1. product-side complex in the gas-phase protolytic ligand exchange HfH2I2 + H2 → HfH3I + HI, singlet spin state: ωB97X-D3(BJ) length of the Hf–I bond that is cleaved in the reaction 2.95 Å, Mayer bond order (MBO) of the Hf–I bond cleaved during the reaction 0.42, H···H separation for the bond broken by the reaction 3.53 Å, Mayer bond index of the scissile H–H bond 0.00, Hf–H distance (bond formed in the reaction) 1.85 Å, Mayer bond order of the new Hf–H bond made by the reaction 0.97